DFT results

Ca3Ag6In5 (space group Immm, orthorhombic) by linear response in PBEsol => electron-phonon coupling λ 0.52
Y3Cu2 (space group P4/mbm), spin-orbit: if heavy by linear response in r2SCAN => electron-phonon coupling λ 0.52
YCoAl2 (space group Cmcm, orthorhombic) by linear response in r2SCAN => electron-phonon coupling λ 0.44
fcc La by linear response in PBEsol (remark: relaxed again to a volume 9% smaller than its try's) => electron-phonon coupling λ 2.58 [measured: La (α, P63/mmc): electron–phonon coupling constant = 0.76]
ThSi2-type YSi2 by linear response in PBEsol => electron-phonon coupling λ 0.68
ScHf3 (space group Cmcm) by linear response in r2SCAN => electron-phonon coupling λ 0.32
RbAg3Al2 (space group Cmcm, orthorhombic) by linear response in r2SCAN => electron-phonon coupling λ 0.25
SrPdIn (space group Pnma, orthorhombic) by linear response in r2SCAN => electron-phonon coupling λ 0.30
Ba2Pd7 (space group R-3m, rhombohedral) by linear response in r2SCAN => electron-phonon coupling λ 0.35
BaNb4O6 (space group P4/mmm, tetragonal) by linear response in r2SCAN => electron-phonon coupling λ 0.26
Ti4GeN2 (space group Cmcm, orthorhombic) by linear response in PBEsol => electron-phonon coupling λ 0.30
Sr3Cu2Si3 (space group Cmcm, orthorhombic) by linear response in r2SCAN => electron-phonon coupling λ 0.41